Crystal & Symmetry & Theory & Result & experiment \\
\hline
Mo$_{3}$VFeMgO$_{14}$ & P1, No. 1 & r²SCAN+U & calculated density 3.67 g/cm^3; energy above the convex hull of competing phases 20 meV/atom & - \\
Zr$_{2}$PTe & R3m, No. 160 & r²SCAN & calculated density 6.57 g/cm^3; energy above the convex hull of competing phases 76 meV/atom; cohesive energy (E$_{coh}$) 5.56 eV/atom; density of states at the Fermi energy 0.52 per eV per atom & - \\
Hg$_{2}$GeSe$_{4}$ & I$\bar{4}$, No. 82 & r²SCAN & calculated density 6.89 g/cm^3; energy above the convex hull of competing phases -9 meV/atom; cohesive energy (E$_{coh}$) 2.42 eV/atom & density = 7.09 g/cm³ (tetragonal, low-temperature modification, direct experimental density, not X-ray) \\
CuGe$_{2}$As$_{3}$ & Cc, No. 9 & r²SCAN+rVV10 & calculated density 5.53 g/cm^3; energy above the convex hull of competing phases -8 meV/atom; cohesive energy (E$_{coh}$) 3.63 eV/atom; density of states at the Fermi energy 0.03 per eV per atom & - \\
pyrite-type PbO$_{2}$ & - & r²SCAN & calculated density 10.24 g/cm^3; energy above the convex hull of competing phases 34 meV/atom; cohesive energy (E$_{coh}$) 3.72 eV/atom; density of states at the Fermi energy 0.05 per eV per atom & PbO2 (plattnerite (tetragonal), P42/mnm): density = 9.4 g/cm³; PbO2 (tetragonal, P42/mnm): cohesive energy = 3.3235 eV per atom (0 K) \\
AuCsCl$_{4}$ & C2/c, No. 15 & rev-vdW-DF2 & calculated density 4.17 g/cm^3; energy above the convex hull of competing phases -47 meV/atom & density = 4.118 g/cm³ (monoclinic) \\
K2MnS2 & Ibam & r²SCAN+rVV10 & calculated density 2.51 g/cm^3; energy above the convex hull of competing phases -39 meV/atom; cohesive energy (E$_{coh}$) 3.64 eV/atom & - \\
SnY$_{2}$Se & R$\bar{3}$m, No. 166 & r²SCAN & calculated density 5.69 g/cm^3; energy above the convex hull of competing phases 33 meV/atom; cohesive energy (E$_{coh}$) 4.95 eV/atom; density of states at the Fermi energy 0.23 per eV per atom & - \\
Bi$_{3}$Sc$_{4}$Se & P$\bar{6}$m2, No. 187 & r²SCAN+rVV10 & calculated density 7.19 g/cm^3; energy above the convex hull of competing phases 43 meV/atom; cohesive energy (E$_{coh}$) 4.47 eV/atom; density of states at the Fermi energy 0.38 per eV per atom & - \\
orthorhombic GeTe & - & r²SCAN+rVV10 & calculated density 6.22 g/cm^3; energy above the convex hull of competing phases 42 meV/atom; cohesive energy (E$_{coh}$) 3.31 eV/atom & GeTe (R3m): density = 6.2 g/cm³, cohesive energy = 589 kJ/mol (heats of formation) \\
ZnCd$_{2}$MgTe$_{4}$ & I$\bar{4}$, No. 82 & r²SCAN & calculated density 5.17 g/cm^3; energy above the convex hull of competing phases 8 meV/atom; cohesive energy (E$_{coh}$) 2.48 eV/atom & - \\
Ba3Hf2O7 & I4/mmm & r²SCAN & calculated density 7.70 g/cm^3; energy above the convex hull of competing phases -1 meV/atom; cohesive energy (E$_{coh}$) 6.76 eV/atom & - \\